When HfMoSe5 (space group I4mm, #107) is calculated with GGA-PBEsol, the unit cell dimension a is 6.711 Å, the unit-cell parameter c is 12.27 Å, the ρ is 4.023 g cm⁻³, the mean nearest-neighbour (NN) spacing is 2.396 Å, the shortest Se–X distance (X in the first shell) is 2.338 Å and the maximum first-shell bond length around selenium is 2.525 Å.